Task: estimate the revTPSS result for PbCdSeTe(11-20) surface in R3m, rhombohedral (8.7 Å slab).
Answer: ionization potential 5.16 eV

Task: estimate the PBE result for ordered Hg0.5Cd0.5S0.5Te0.5(11-20) surface in R3m, rhombohedral (6.7 Å slab).
Answer: ionization potential 5.39 eV